At the r2SCAN meta-GGA level, Sn4PtNiFe2Nb4 in #82 shows an E_f of -0.29 eV per atom. At the mBEEF level, ZnLiRuZr3 in #139 shows an E_f of -0.28 eV per atom. According to r2SCAN meta-GGA, ZnHg2STe2 in #119 has an E_f of -0.31 eV per atom. According to r2SCAN meta-GGA, Ta2NbW2Mo in I4mm has an E_f of -0.11 eV per atom. According to HSE06 hybrid DFT, Ba4Ga6Al8SiGe in I-42m has an E_f of -0.39 eV per atom. According to HSE06 hybrid DFT, Ga4BP5 in #160 has an E_f of -0.34 eV per atom. According to MS0, Cd2MgSe3 in #164 has an E_f of -0.74 eV per atom. At the PET-MAD-S 1.6 (machine-learned potential) level, Ta4Nb3VW4Mo4 in Amm2 shows an E_f of -0.09 eV per atom. At the r2SCAN meta-GGA level, Sr4Ir2NiPtGa8 in Cm shows an E_f of -0.64 eV per atom. At the optB88-vdW level, NbHf2TiO8 in #65 (remark: doubtful: it includes the strain energy of another functional's geometry) shows an E_f of -3.43 eV per atom. According to DFT (PBEsol), SnNi2LuLa in #65 has an E_f of -0.56 eV per atom. According to r2SCAN meta-GGA, AuPtLaSi2 in #129 has an E_f of -1.00 eV per atom. At the PET-MAD-S 1.6 (machine-learned potential) level, Au2PtIrBa6 in #146 shows an E_f of -0.57 eV per atom. According to SOGGA, WSiO4 in I41md has an E_f of -2.16 eV per atom. According to vdW-DF-C09, lithium iodate in #173 (remark: doubtful: it includes the strain energy of another functional's geometry) has an E_f of -1.01 eV per atom. When LiIO3 (P63) is measured, the formation enthalpy is -120.31 kcal/mol (298 K). According to SG4, SnCa2Sr4GeTe8 in #12 (remark: doubtful: it includes the strain energy of another functional's geometry) has an E_f of -1.23 eV per atom.